When substitutional As on the S site (As_S) in ordered W0.5Mo0.5S0.5Te1.5 (space group P3m1) (substituted fraction x = 1/4) is calculated with MACE-MPA-0 (machine-learned potential) (remark: doubtful: it includes the strain energy of another functional's geometry), the ΔE_sub is 1.42 eV.
We ran rev-vdW-DF2 on Br substituting for Te (next to 6 Ge) in Ge2As2Te5 (space group P-3m1) (1 in 20) and found that its ΔE_sub is -0.41 eV.
When substitutional Ge on the Al site (Ge_Al) (site 2 of 3) in ordered Ga0.5Al0.5N (space group P3m1) (substituted fraction x = 1/12) is calculated with vdW-DF-C09 (remark: doubtful: it includes the strain energy of another functional's geometry), the ΔE_sub is 4.47 eV.
When substitutional Sc on the Ti site (Sc_Ti) in ordered Zr0.5Ti0.5C (space group R-3m) (substituted fraction x = 1/7) is calculated with PBEsol, the ΔE_sub is 0.99 eV.
When substitutional Ga on the Zn site (Ga_Zn) in ordered Mg0.25Cd0.5Zn0.25S (space group P3m1) (substituted fraction x = 1/4) is calculated with MACE-MPA-0 (machine-learned potential), the ΔE_sub is 0.63 eV.
When Zn substituting for In (next to 1 As and 3 P) in In2AsP (space group P3m1) (1 in 18) is calculated with LDA (remark: doubtful: it includes the strain energy of another functional's geometry), the ΔE_sub is 0.52 eV.
When Ag substituting for Re in TaRe (space group Cmmm) (1 in 16) is calculated with r²SCAN (remark: doubtful: it includes the strain energy of another functional's geometry), the ΔE_sub is 2.10 eV.
We ran PBE on Ge substituting for Al in AlBN2 (space group P3m1) (1 in 9) (remark: doubtful: it includes the strain energy of another functional's geometry) and found that its ΔE_sub is 5.40 eV.
We ran rev-vdW-DF2 on substitutional Sb on the Se site (Sb_Se) (site 5 of 7) in ordered AlSe0.875S0.125 (space group Pm) (substituted fraction x = 1/14) and found that its ΔE_sub is 2.66 eV.
We ran PET-MAD-S 1.6 (machine-learned potential) on substitutional B on the Si site (B_Si) (site 2 of 2) in SnSi2Ge3 (space group P3m1) (substituted fraction x = 1/8) and found that its ΔE_sub is 0.97 eV.
When substitutional P on the C site (P_C) (site 2 of 3) in SnGe2C3 (space group Cc) (substituted fraction x = 1/18) is calculated with SevenNet-l3i5 (machine-learned potential), the ΔE_sub is -0.39 eV.
When substitutional Ni on the Zn site (Ni_Zn) in MgCdZnO3 (space group Cm) (substituted fraction x = 1/6) is calculated with PBEsol, the ΔE_sub is 2.38 eV.